DFT results

| crystal | space group | functional | result |
|---|---|---|---|
| ZrTi₂Zn₉ | R-3m, rhombohedral | r²SCAN+SOC | orbital moment μL of Ti for spins parallel to the c axis -0.016 Bohr magnetons; orbital moment of Ti for a-axis magnetisation -0.021 Bohr magnetons |
| YFeIr | Imma, orthorhombic | r²SCAN+SOC | orbital moment of Y for a-axis magnetisation -0.009 Bohr magnetons; orbital moment of Ir for a-axis magnetisation 0.040 Bohr magnetons; orbital magnetic moment of yttrium with spins along the b axis -0.007 Bohr magnetons |